Computed values

crystal	space group	functional	result
NiFe3B4	No. 44	SevenNet-l3i5 (machine-learned potential)	bulk modulus B 152 GPa
GdGa3B3	R3m	r²SCAN	magnetization M 1.02 μB/atom